At the MEAM (force field) level, MnFe2Ni2 in P4/mmm (remark: doubtful: it relaxed to a cell whose proportions differ from the given one's by over 8%) shows a modulus of rigidity (Hill average) of 59.69 GPa, a Young's modulus (Voigt–Reuss–Hill average) of 160.2 GPa, a C11 of 293.6 GPa, a C12 of 85.01 GPa, a C13 of 125.7 GPa and a C33 of 255.2 GPa.

According to r²SCAN+SOC, the point defect Hf_V^{0} (4-fold site) in HfV6P4 in P-6m2 (33-atom cell, μ_i = μ_i(pure element)) (remark: doubtful: it includes the strain energy of another functional's geometry) has a ΔE_f of 1.1 eV.

According to r2SCAN, ordered Hf0.5Ti0.5VN2 in R3m has an average volume per atom of 10 A^3/atom.

According to MS1, zinc-blende InP in F-43m has a calculated maximum bandgap in the neighbourhood of the Fermi energy of 0.981 eV and a calculated energy gap between occupied and unoccupied states of 0.981 eV. As measured, InP (F-43m) has a band gap of 1.3 eV (300 K).

According to r2SCAN, a W2IrPt(110) slab in P4/mmm (5.8 Å thick layer) has an E_vac − E_F of 4.7 eV.

According to PBEsol, the (001) surface of Pd2AsSe in P21/c (11.4 Å film) has an E_vac − E_F of 4.9 eV.

At the HSE06 level, NaAgCdSe2 in P3m1 shows a calculated VBM–CBM gap of 0.8 eV.

At the HSE06 level, a Ga3NP2(010) slab in Imm2 (5.5 Å thick layer) shows an E_vac − E_CBM of 4.7 eV.

According to MGGAC, the point defect S_As in Pb2AsI in R3m (substituted fraction x = 1/7) has a density of states within about 0.4 eV of the Fermi energy of 0.191 states/eV per atom.

At the r2SCAN level, the (100) surface of GaAlBAs3 in Imm2 (5.6 Å film) shows an E_surf of 0.9 J/m2.

At the r²SCAN+rVV10 level, NbWMo2Co12 in Imm2 shows a density of states within about 0.4 eV of the Fermi energy of 0.643 states/eV per atom, a spin polarization around the Fermi energy of -4.14 % and a largest on-site spin moment of 0.755 μ_B.

According to LDA, HfTaNiSi2 in C2/m (remark: doubtful: it includes the strain energy of another functional's geometry) has a formation enthalpy of -0.8 eV/atom.

At the HSE06 level, Ti2PtSiGe in Pmc2_1 shows an average volume per atom of 15 A^3/atom.

According to MACE-MPA-0 (machine-learned potential), Sr2La2O5 in Cmce has an incompressibility of 100 GPa.

At the MS-B86bl level, the (110) surface of V3W3N4 in P4mm (4.1 Å film) shows a density of states within about 0.2 eV of the Fermi energy of 0.523 states/eV per atom.

At the HISS level, a (100) slab of Pd7In (t ≈ 8 Å, outermost In atoms replaced with Cd) shows an E_vac − E_F of 5.0 eV.

At the PBEsol level, the point defect Zn_i^{0} in ordered LaZn2In0.5Ga1.5 in P-4m2 (30-atom cell, μ_i = μ_i(pure element)) (remark: doubtful) shows a ΔE_f of 2.0 eV.

At the r2SCAN level, the (110) surface of OsAl in Pm-3m (12.7 Å film) shows an E_surf of 2.7 J/m2.

According to r2SCAN, V3AlN in Cmcm has an incompressibility of 192 GPa.

According to PET-OMAD-S (machine-learned potential), the (110) surface of MgGeN2 in I-42d (8.3 Å film) has an E_surf of 1.8 J/m2.

At the optB86b-vdW level, ordered W0.5Mo0.5 in P4/nmm shows a density of states within about 0.2 eV of the Fermi energy of 0.560 states/eV per atom.

At the r2SCAN level, the point defect Sb_Bi in In2PBi in I-42d (substituted fraction x = 1/8) shows an a-axis lattice constant of 6.389 Å, a c-axis length of 12.30 Å, an average distance from the dopant site to its 4 nearest neighbors of 2.851 Å and a volumetric strain based on volume per atom of -0.526 %.

According to HSEsol, TiV2 in I4/mmm has a density of states within about 0.2 eV of the Fermi energy of 0.995 states/eV per atom and a ⟨v_F⟩ of 3.676 10⁵ m/s.

At the rMS-RPBEl level, the point defect Bi_Hf (4-fold site) in Hf3Ge2 in P4/mbm (substituted fraction x = 1/18) shows a density of states within about 0.4 eV of the Fermi energy of 0.575 states/eV per atom.

At the r2SCAN level, the point defect v_Hf^{0} in HfTaV2Ge2 in P4mm (supercell of 24 atoms) shows an average outward movement of the atoms coordinating the defect site of -0.120 Å and a maximum atomic displacement in the host lattice of 0.130 Å.

According to r2SCAN, Sn substituting for Mg (4-fold site) in Ba2Mg3In4Al in C222 (1 in 9) (remark: doubtful) has an energy of substitution of -0.2 eV.

According to GW (G0W0@r²SCAN), Ge2Bi2Se5 in P-3m1 has a calculated VBM–CBM gap of 0.6 eV.

At the HSE06 level, Mn3Rh in Pm-3m shows a calculated VBM–CBM gap of 0.0 eV.

According to r²SCAN+D4+SOC, a LiAg3Cl4(100) slab in I-42m (8.7 Å thick layer) (remark: doubtful: it includes the strain energy of another functional's geometry) has an E_surf of 0.4 J/m2.

At the HSE12s level, the point defect Zr_Hf (9-fold site) in Hf3CuGa3 in C2/m (substituted fraction x = 1/18) shows a density of states within about 0.4 eV of the Fermi energy of 0.463 states/eV per atom.

According to SevenNet-0 (machine-learned potential), the point defect Ti_Sc^{0} (next to 4 Ti and 8 Zr) in ordered ScHf0.5Zr2Ti0.5 in P4/mmm (32-atom cell, μ_i = μ_i(pure element)) has a ΔE_f of 0.2 eV.

According to HSE06+D3, the point defect N_P in MgP2H10O10 in P-1 (substituted fraction x = 1/4) has a calculated maximum bandgap in the neighbourhood of the Fermi energy of 7.057 eV and a calculated energy gap between occupied and unoccupied states of 7.057 eV.